Calculated properties

Crystal  Space group  Case  Theory  Remark  Result  observed
zinc blende SiGe  -  substitutional yttrium impurity at the silicon site, an ordered alloy, net spin 0 μB at charge +1 and 1 μB at charge 0  DD-r2SCAN  -  transition level above valence band (+1/0) 0.11 eV; transition level below conduction band (+1/0) 0.98 eV  -
B_S in free-standing monolayer 1T-SnS$_{2}$  -  -  dielectric-dependent range-separated hybrid r2SCAN  the same atoms are lower as another defect; such values missed their lab check  transition level above valence band (+2/+1) 0.96 eV; transition level below conduction band (+2/+1) 2.63 eV; transition level relative to the vacuum level (+2/+1) -7.07 eV; transition level above valence band (+1/-1) 2.08 eV; transition level below conduction band (+1/-1) 1.50 eV; transition level relative to the vacuum level (+1/-1) -5.95 eV  -
intralayer interstitial Te in free-standing monolayer MoTe$_{2}$ (2H phase)  -  -  HSE06  such values missed their lab check  transition level above valence band (+2/+1) -0.17 eV; transition level below conduction band (+2/+1) 1.74 eV; transition level relative to the vacuum level (+2/+1) -5.38 eV  -
monoclinic ZrO$_{2}$  P2$_{1}$/c  oxygen divacancy (Vac$_\text{O}$–Vac$_\text{O}$), in its lowest form at each charge  r²SCAN  its two charges lie on unlike sites or axes; not checked against measurements  transition level above valence band (0/-1) 3.93 eV; pressure coefficient of the transition level's height above the valence band (0/-1) 8 meV/GPa; pressure coefficient of the transition level's depth below the conduction band (0/-1) -7 meV/GPa  -
C-type Dy$_{2}$O$_{3}$  -  interstitial tantalum atom  r2SCAN with HSE06 band edges  a lower state may be missing; spin-orbit coupling matters here, and is left out; less sure for a partly filled d or f shell; an unsure finite-size correction; the host's gap may be too narrow  transition level above valence band (+5/+4) 2.77 eV; transition level below conduction band (+5/+4) 2.68 eV  -
c-Si  -  interstitial tungsten atom  r2SCAN with HSE06 band edges  a lower state may be missing; spin-orbit coupling matters here, and is left out; less sure for a partly filled d or f shell  transition level above valence band (+1/0) 0.42 eV; transition level below conduction band (+1/0) 0.72 eV  Si (Fd-3m): defect level above the valence band = 0.4 eV (for W, donor, probably interstitial), defect level above the valence band = 0.4 eV (for W, donor, interstitial W, DLTS)
Ga-for-In substitution in a freestanding monolayer of InSe  -  -  dielectric-dependent range-separated hybrid r2SCAN  the defect holds the carrier little better than the perfect sheet does; such values missed their lab check  transition level above valence band (+2/+1) -0.18 eV; transition level below conduction band (+2/+1) 3.36 eV; transition level relative to the vacuum level (+2/+1) -7.12 eV; transition level above valence band (+1/0) 0.24 eV; transition level below conduction band (+1/0) 2.93 eV; transition level relative to the vacuum level (+1/0) -6.70 eV  -
anatase TiO$_{2}$  -  substitutional tantalum impurity at the titanium site  DD-RSH-CAM + a hydrogenic model with r2SCAN's band mass  spin-orbit coupling matters here, and is left out; less sure for a partly filled d or f shell; this method missed its lab check  transition level above valence band (+1/0) 4.66 eV; transition level below conduction band (+1/0) 0.00 eV  -
N_Se in free-standing puckered monolayer SnSe  -  -  r2SCAN+rVV10  an unsure charge correction; such values missed their lab check  transition level above valence band (-1/-2) 1.54 eV; transition level below conduction band (-1/-2) -0.15 eV; transition level relative to the vacuum level (-1/-2) -3.12 eV  -
Si2ON2  Cmc21  Li on Si's site  HSE06  the host's gap may be too narrow  transition level above valence band (-2/-3) 2.89 eV; transition level below conduction band (-2/-3) 3.71 eV  -
monoclinic Ga$_{2}$O$_{3}$  -  nitrogen–carbon defect pair (N$_\text{O}$–C$_\text{O}$), in its lowest form at each charge  DD-r2SCAN  not checked against measurements  transition level above valence band (+3/+1) 3.07 eV; pressure coefficient of the transition level's height above the valence band (+3/+1) -11 meV/GPa; pressure coefficient of the transition level's depth below the conduction band (+3/+1) 56 meV/GPa  -
4H-SiC  P63mc  Ba on C's site, on the 2b site with 4 Si neighbours at a mean 1.88 Å  r2SCAN with HSE06 band edges  an unsure finite-size correction; a charge may not be stable; the host's gap may be too narrow  transition level above valence band (+5/+4) 0.57 eV; transition level below conduction band (+5/+4) 2.57 eV; transition level above valence band (+4/+3) 0.62 eV; transition level below conduction band (+4/+3) 2.52 eV  -
cristobalite-like GeSe$_{2}$  I$\bar{4}$2d  substitutional titanium impurity at the germanium site  HSE06  less sure for a partly filled d or f shell; the host's gap may be too narrow; this method missed its lab check  transition level above valence band (0/-1) 1.53 eV; transition level below conduction band (0/-1) 0.95 eV  -
2H-WSe2  P63/mmc  interstitial Mg  r2SCAN+rVV10 with HSE06 band edges  a lower state may be missing; a charge may not be stable  transition level above valence band (+2/+1) 1.20 eV; transition level below conduction band (+2/+1) 0.31 eV  -
zinc blende InAs  -  interstitial fluorine atom  HSE06  a lower state may be missing; spin-orbit coupling matters here, and is left out; a charge may not be stable; this method missed its lab check  transition level above valence band (+1/-1) 0.04 eV; transition level below conduction band (+1/-1) 0.39 eV  -
beta-Si$_{3}$N$_{4}$  -  interstitial iridium atom, net spin 0 μB at charge -1 and 1 μB at charge -2  HISS  one charge is never the lowest (negative U); this method missed its lab check  transition level above valence band (-1/-2) 5.73 eV; transition level below conduction band (-1/-2) 0.89 eV  -